Simulation summary

- BiInO3 in Pna21, In vacancy, in the growth that favours it most: r²SCAN with HSE06 band edges formation energy with Fermi level at valence band top (charge +3) 1.76 eV, formation energy with Fermi level at valence band top (charge -3) 6.86 eV
- gallium aluminum antimonide Ga2AlSb3 in I-4m2, No. 119, (001) surface plane, terminated by a half layer of Ga, with Sb and Ga beneath, from the bulk band edges: r²SCAN+rVV10 electron affinity 3.73 eV
- B2AsP(110) surface in P-4m2, No. 115, terminated by a half layer of B, with AsP beneath: r²SCAN empty surface states below conduction bottom 1.21 eV, tensile surface stress averaged over directions 2.1 N/m
- tetragonal yttrium oxide fluoride in P4/nmm, No. 129, substitutional Zr on the Y site (Zr_{Y}): r²SCAN with HSE06 band edges unpaired electrons (charge +1) 0.00, unpaired electrons (charge 0) 1, unpaired electrons (charge -1) 0.00